Calculated properties

According to r2SCAN+U, Co4B6O13 (No. 217) has a compression modulus of 197 GPa.

According to r2SCAN, Ti4CsGe2Si2Te4 (No. 65) has a compression modulus of 43 GPa.

At the r2SCAN+rVV10 level, Bi3TlTe2 (No. 164) shows a compression modulus of 39 GPa.

According to r2SCAN, orthorhombic GaScSr2O5 has a compression modulus of 122 GPa.

According to PBEsol, NbSr2O4 (No. 139) has a compression modulus of 140 GPa.

According to r2SCAN, Mg2AsN3 (No. 36) has a compression modulus of 141 GPa.

According to r2SCAN, Be2Si3O8 (No. 5) has a compression modulus of 60 GPa.

At the r2SCAN level, WBaC2 (No. 62) shows a compression modulus of 83 GPa.